Computed values

Q: What does rev-vdW-DF2 give for trigonal Bi2Pb2Se5 (P-3m1, #164)?
A: The net magnetization is 0.00 Bohr magnetons per atom.

Task: estimate the DFT (PBEsol) result for hexagonal MoTaSe2S2 (P-6m2, #187).
Answer: phonon-limited resistivity along the most conductive direction at 300 K, including spin-orbit coupling 126.01 micro-ohm cm, resistivity anisotropy ρ_max/ρ_min with SOC 3.24, Ziman electron-phonon resistivity at 77 K with SOC 28.68 micro-ohm cm, phonon-limited (1/ρ)(dρ/dT) at T = 300 K (with SOC) 0.363 % per K, electron transport lifetime τtr at 300 K (Drude model, SOC included) 6.0 fs and plasma frequency (PBEsol+SOC) 2.23 eV

Task: estimate the r2SCAN meta-GGA result for TbMn2Ge2 (I4/mmm).
Answer: lowest plasma frequency ωp along any direction 1.59 eV, free-carrier plasma frequency along the direction where it is highest 2.00 eV, plasma frequency along the a axis 1.59 eV, plasma energy along the b direction 1.59 eV, unscreened plasma frequency along c 2.00 eV and square root of the Fermi-surface average of v_F² 1.96 10⁵ m/s

Q: What does r²SCAN+U, harmonic give for triclinic AgCu2O10S2 (P-1, #2)?
A: The mean phonon wavenumber at the r²SCAN+U level is 450 1/cm, the vibrational zero-point energy at the r2SCAN+U level is 83.6 meV/atom, the highest r2SCAN+U phonon frequency is 1238 1/cm and the CV/V (r2SCAN+U, harmonic, T = 298 K) is 2.318 MJ/(m³·K).